Calculated properties

compound  symmetry  case  method  remark  result
magnesium cadmium telluride (Mg<sub>3</sub>CdTe<sub>4</sub>)  P-43m  Au at the Mg position (Au<sub>Mg</sub>), an ordered alloy  r²SCAN+rVV10 with HSE06 band edges  this method missed its lab check  highest stable charge 1 e; lowest stable charge -1 e
wurtzite AlN  -  Sc-Si pair (Sc<sub>Al</sub>–Si<sub>Al</sub>), charge 0, spin 1/2, about C1 symmetry, nucleus: Al with 4 N at 1.87 to 1.90 Å, 5.32 Å from the atom with the most spin  r²SCAN on HSE06 geometries  the sign means little, as η is near 1  quadrupole coupling eQVzz/h of ²⁷Al 2.03 MHz
thermal atomic layer deposition of Ni<sub>2</sub>Al<sub>3</sub> from Ni(PF<sub>3</sub>)<sub>4</sub>, followed by Al(CH<sub>3</sub>)<sub>2</sub>Cl and then H<sub>2</sub>, on the Al-terminated Ni<sub>2</sub>Al<sub>3</sub>(10-11) surface  -  doses: 10 Pa for 2 s then 100 Pa for 10 s then 100 Pa for 10 s, with 5 s purges  a mean-field microkinetic model on rev-vdW-DF2 (worse than guessing on published processes)  this model missed its lab check; saturation is unsure, as dense layers rebuild the surface; no growth of Ni2Al3; that may be false, as this functional puts deposition too far uphill  net Al growth per cycle (100 °C) 0.00 atoms/nm²; net Ni growth per cycle (100 °C) 0.00 atoms/nm²
zinc-blende ZnTe  -  C at the Te position (C<sub>Te</sub>), charge -2  r²SCAN + T-matrix  not checked against measurements; the defect's scattering is probably a little low; a charged defect's resonance can depend on the cell's size  lowest resonant phonon-scattering frequency (sharp or broad, from the scattering phase shifts) 2.4 THz
amorphous InGaZnO_x (In/Ga/Zn molar ratio 1/1/2)  -  O atom (bonded to 3 Zn at 1.83 to 1.91 Å), defect-free, quenched sample 7  LAK on r²SCAN geometries  such values missed their lab check; a learned potential made the glass  quadrupole coupling C_Q of ¹⁷O 3.79 MHz
Ru at the Σ17 (410)[001] symmetric tilt grain boundary in fcc Cu  -  substituting for Cu, 1.26 solute atoms per nm²  DFT (LDA)  the functionals differ on the solute's moment  magnetic moment of the Ru solute 0.00 μB
rutile SnO2  P42/mnm  interstitial Mg, charge +2, no free-carrier scattering, 1e20 defects/cm³  r²SCAN + T-matrix and Boltzmann transport  this method missed its lab check on dopants that give free carriers; the defect's scattering is probably a little low  lattice thermal conductivity at 300 K (perpendicular to c) 27.2 W/(m K); lattice thermal conductivity at 300 K (along c) 42.2 W/(m K)
c-BN  -  O-S pair (O<sub>N</sub>–S<sub>N</sub>), charge +1, spin 1/2, about Cs symmetry, nucleus: B with 3 N at 1.53 to 1.54 Å and 1 S at 1.78 Å, 2.66 Å from the atom with the most spin  PBEsol on HSE06 geometries  this charge is never the stable one  isotropic ¹¹B hyperfine coupling a 19.6 MHz; axial ¹¹B hyperfine coupling b (A∥ = a + 2b) 1.90 MHz; quadrupole coupling eQVzz/h of ¹¹B 0.81 MHz; net spin on the atom (in its Voronoi cell) 0.033 electrons
clausthalite (PbSe)  -  Hf at the Pb position (Hf<sub>Pb</sub>)  DD-RSH-CAM  a further charge may be stable; this method missed its lab check  highest stable charge 2 e; lowest stable charge 0.00 e
rs-SrO (16-f.u. supercell, 4 Sr replaced with Mg)  -  one quasi-random cell, stress-free, space group P1, pseudocubic axes a ≤ b ≤ c  PBEsol on r²SCAN+rVV10 geometries  not checked against measurements  mean Born effective charge of Mg along a 2.04 e; mean Born effective charge of Mg along b 2.09 e; mean Born effective charge of Mg along c 2.01 e; mean Born effective charge of Sr along a 2.48 e; mean Born effective charge of Sr along b 2.42 e; mean Born effective charge of Sr along c 2.42 e
parallel bilayer of MoSi2N4 in AbBcBbA AbBcBbA stacking  -  under a vertical pressure of 2 GPa, sites lettered from the bottom, anions in capitals  DFT (LDA)  not checked against measurements  energy (enthalpy) relative to AbBcBbA BcCaCcB stacking 88.41 meV per unit cell; interlayer spacing between the facing atomic planes 3.278 Å
aqueous etch step in which H<sub>3</sub>PO<sub>4</sub> cleaves the Si-O bond of Si(OH)<sub>2</sub>-O in the ring cluster Si(OH)<sub>2</sub>O(SiH<sub>2</sub>O) used to model strained SiO<sub>2</sub>  -  3 further explicit waters, etchant at 1 mol/L, associative path  PBE0-D3(BJ)/SMD//B3LYP-D4  this method missed its lab check  Gibbs energy of the intermediate relative to the separated reactants (adduct, 25 °C) -9.8 kJ/mol
amorphous In-Ga-Zn oxide (In:Ga:Zn = 1:4:1)  -  Ga atom (with a share of the trapped electrons; neighbours O at 1.96, 2.01 and 2.03 Å; nearest metal Ga at 3.11 Å; 1.55 Å from the defect) at an O vacancy (charge 0; the missing O was bonded to 1 In and 3 Ga; nearest metals Ga at 1.5 Å, Ga at 2.0 Å, Ga at 2.4 Å, In at 2.5 Å and Ga at 3.2 Å)  DFT-r2SCAN  not checked against measurements; a learned potential made the glass; with the core hole its sign may differ  initial-state Ga 1s binding-energy shift (relative to its element's mean in the defect-free film) -0.17 eV; initial-state Ga 1s binding-energy shift (relative to the same atom without the defect) -0.54 eV
atomic I adsorbed on Si-terminated NbSi2(10-12) precovered with 13.7 Si per nm²  -  1.53 nm² cell  rev-vdW-DF2  the surface itself rearranges; the layer has a lower arrangement that the search missed  net Bader charge on the adsorbate -0.47 e; work function change on adsorption 0.21 eV; highest harmonic wavenumber of the adsorbate 138 cm-1
α-cristobalite SiO2(101) with 4.9 single silanols per nm²  -  band of the antisymmetric Si-Cl stretch of Cl bonded to Si (2 modes per cell) at the reacting site after the step O-SiMe3* + SiCl4 → O-SiCl3* + SiMe3Cl (earlier: SiMe3(NMe2) binds at O-H and loses NMe2 as HNMe2), 1.6 nm² cell  DFT-PBEsol  not checked against measurements; the product may have lower forms  infrared intensity (per cell, field normal to the surface) 0.6 km/mol
O<sub>2</sub> on GaAs(110) where each outermost Ga holds one OH and each outermost As holds one H  -  coverage 0.74 per nm², intact  HSE06-D3//r²SCAN+rVV10  not checked against measurements; the surface is metastable, as it has a lower form; a bond of the surface opens  adsorption energy (negative if bound) -0.21 eV